Q: What does DFT (PBEsol) give for a freestanding sheet of ZnAl<sub>2</sub>Se<sub>4</sub> (same cell size and shape as ZnAl<sub>2</sub>S<sub>4</sub>) (remark: doubtful)?
A: The workfunction is 3.17 eV.

Task: estimate the DFT (PBEsol) result for B2 AuZn [Pm-3m].
Answer: crystallographic density D<sub>x</sub> 14.21 g cm⁻³, average nearest-neighbor distance ⟨d<sub>NN</sub>⟩ 2.710 Å, unit cell dimension a 3.130 Å and shortest distance between gold and a neighbouring atom 2.710 Å
As measured, it has a = 3.146 Å (B2 (CsCl type)).